Simulation summary

NbLiNaCl$_{6}$ (P-31c, #163); r²SCAN+rVV10; field gradient Vzz (Na): -0.21 ×10²¹ V/m²; field gradient's asymmetry (Na): 0.51; quadrupole coupling size (Na): 0.528 MHz; highest NQR line (Na): 0.276 MHz; field gradient Vzz (Li): -0.016 ×10²¹ V/m²; field gradient's asymmetry (Li): 0.96
antiperovskite PbSc$_{3}$B; r2SCAN; reflectance (450 nm): 50 %; reflectance (550 nm): 47 %; reflectance (633 nm): 48 %; reflectance (650 nm): 48 %
Rh4Ga3Si (I4/mmm); r2SCAN; electrons per atom (filled shells, Rh 4d): 8.4; band centre from the Fermi level (filled shells, Rh 4d): -3.25 eV; electrons per atom (filled shells, Ga 4s): 1.0; band centre from the Fermi level (filled shells, Ga 4s): -8.19 eV; electrons per atom (filled shells, Ga 4p): 2.1; band centre from the Fermi level (filled shells, Ga 4p): -4.91 eV
Sc$_{3}$SbO$_{7}$ (Cmcm, #63); r2SCAN; electron mass (along c): 0.99 m_e; electron mass (along a): 1.5 m_e; electron mass (along b): 19 m_e
EuI3 (Cmcm); r²SCAN+rVV10; sizes of spin moments (with spin-orbit coupling, Eu): 6.54 μB; sizes of spin moments (with spin-orbit coupling, I): 0.10 μB; net spin moment (with spin-orbit coupling): 6.28 μB per formula unit
AlBa$_{2}$SbO$_{6}$ (Fm-3m, #225); r2SCAN; shear modulus: 103 GPa; Young's modulus: 256 GPa; Poisson ratio: 0.24; density: 6.81 g/cm³; hydrostatic bulk modulus: 166 GPa; universal anisotropy index: 0.92
SrMgCo2Ge2 (P-3m1); r2SCAN; field gradient Vzz (Ge): 1.27 ×10²¹ V/m²; field gradient's asymmetry (Ge): 0.67; quadrupole coupling size (Ge): 6.02 MHz; highest NQR line (Ge): 0.966 MHz
Ni$_{3}$Ba$_{2}$F$_{10}$ (C2/m, #12); r²SCAN+U; shear modulus: 35.0 GPa; Young's modulus: 91.8 GPa; Poisson ratio: 0.31; density: 5.31 g/cm³; hydrostatic bulk modulus: 79.6 GPa; universal anisotropy index: 0.31
In$_{2}$Ca$_{5}$As$_{6}$ (Pbam, #55); r²SCAN+rVV10; band centre from the valence band top (filled shells, As 4p): -2.24 eV
CuInMo2O8 (C2/c); r2SCAN; hole mass (at 4° from the normal to the bc plane): 1.4 m_e; hole mass (at 4° from c): 5.1 m_e; hole mass (along b): 8.3 m_e
Sn$_{3}$Al$_{2}$La$_{3}$ (Cmcm, #63); r2SCAN; magnetisation: 0.047 T; spin polarisation at Fermi level: -58 %
Ca3ScHf2As6 (C2/m); r2SCAN; volume: 22.9 Å³ per atom